DFT results

HSE06 run on spinel Co₂O₄Zn, temperature: 300 finished: BTE-calculated κ_latt in the direction of easiest heat flow at 300 K (DFT-HSE06) = 64.51 W m⁻¹ K⁻¹, direction-averaged LTC in the isotopically pure limit at 300 K (phonon BTE at the HSE06 level) = 67.46 W m⁻¹ K⁻¹, four-phonon scattering rate normalized to the total rate for heat-carrying phonons at 300 K (BTE at the HSE06 level) = 3.6 %, mean free path above which phonons carry half of the heat at 300 K (Boltzmann transport, HSE06) = 234.1 nm, aa component of the lattice thermal conductivity tensor at 300 K (phonon Boltzmann equation, DFT-HSE06) = 64.51 W m⁻¹ K⁻¹, phononic thermal conductivity κ_ph parallel to the crystallographic b axis at 300 K from the BTE at the HSE06 level = 64.51 W m⁻¹ K⁻¹
r2SCAN, from the Fermi surface run on PtAu4 in I4/mmm finished: mean plasma energy ħω_p = 7.18 eV
r2SCAN+rVV10 run on BaSn₁₉Sr₃Zn₄ in R3m finished: modulus of rigidity (G) = 19 GPa, Young's modulus = 50 GPa
G0W0 from r2SCAN run on zincblende CoN finished: G0W0 electron lifetime at 2 eV = 3.7 fs, G₀W₀ IMFP for 2 eV electrons = 1.4 nm, G₀W₀ IMFP for 5 eV electrons = 2.9 nm, G0W0 hole lifetime at 2 eV = 4.6 fs, hole IMFP at 2 eV (G0W0) = 0.6 nm
r2SCAN run on zinc-blende GeC in F-43m, no spin finished: D_calc = 5.87 g cm⁻³, atomization energy per atom = 5.36 eV atom⁻¹
r2SCAN run on FeGe₇Mn₈N₁₆ in I4̄ finished: net spin moment = 0.12 μB/atom
a photodiode's simulation (drift-diffusion, with HSE06's gap and AMSET on r2SCAN's bands) run on PdPtP4 in P21/c, wavelength: 630, thickness: 600, diameter: 10, bias: 0.5, gap: HSE06, bands: semilocal finished: photodiode cut-off frequency = 67.76 GHz, QE at 630 nm = 100 %, efficiency-bandwidth product = 67.76 GHz, photocurrent density at saturation = 9737.9 A/cm²
r2SCAN run on BeCr₂Si₃ (112̄1) in P3₁12 finished: surface energy = 2.01 J/m²
Boltzmann equation in PET-MAD, on a structure that the potential relaxed and DFT didn't run on K₄LiNaP₁₈ in P1, temperature: 300 finished: orientationally averaged κ_ph at T = 300 K from the BTE with MLIP force constants = 0.27 W m⁻¹ K⁻¹, κ_ph at 300 K along the most thermally conductive direction, from the BTE using a machine learning potential (MLP) = 0.29 W m⁻¹ K⁻¹, phonon thermal conductivity κ_ph in the direction where it is lowest, from the Boltzmann equation with an ML potential at 300 K = 0.25 W m⁻¹ K⁻¹, κ_L,max/κ_L,min at 300 K (MLIP, BTE) = 1.17, MLIP-BTE average κ_lat at 300 K with no isotope scattering = 0.27 W m⁻¹ K⁻¹, mean ratio of phonon linewidth to phonon frequency at 300 K from the Boltzmann equation with MLIP force constants = 7.72 %
r2SCAN+DMFT at 600 K with no U on the anions, paramagnetic, at long wavelengths run on CrO₆TiV in Pc, double counting: following, bands: r2scan, kelvin: 600, wavelength: 633 finished: long-wavelength index of refraction from dynamical mean-field theory = 2.68
PBEsol run on Al₆HfZr (113) in P4/mmm finished: electron work function = 3.94 eV
Boltzmann equation in PET-OMat, on a structure that the potential relaxed and DFT didn't run on DyTaN2 in P63/mmc, temperature: 300 (remark: without scattering by electrons; metallic, and in good metals electrons carry most of the heat; the lattice part leaves out scattering by electrons, so may be too high) finished: orientationally averaged κ_ph at T = 300 K from the BTE with MLIP force constants = 57.20 W m⁻¹ K⁻¹, κ_ph at 300 K along the most thermally conductive direction, from the BTE using a machine learning potential (MLP) = 72.71 W m⁻¹ K⁻¹, phonon thermal conductivity κ_ph in the direction where it is lowest, from the Boltzmann equation with an ML potential at 300 K = 26.16 W m⁻¹ K⁻¹, κ_L,max/κ_L,min at 300 K (MLIP, BTE) = 2.78, MLIP-BTE average κ_lat at 300 K with no isotope scattering = 60.77 W m⁻¹ K⁻¹, lattice thermal conductivity κ_a at 300 K (Boltzmann transport, ML potential) = 72.71 W m⁻¹ K⁻¹